DFT results

* AlNbO4 (aluminium niobate) (P-4m2), external pressure of 20 GPa: GGA-PBEsol (remark: doubtful) orientationally averaged effective hole mass (harmonic average) 1.152 m_e
* IF3 (iodine trifluoride) (Cmc21), [001]–[010] shear strain: +4.5%: revTPSS orientationally averaged effective hole mass (harmonic average) 1.476 m_e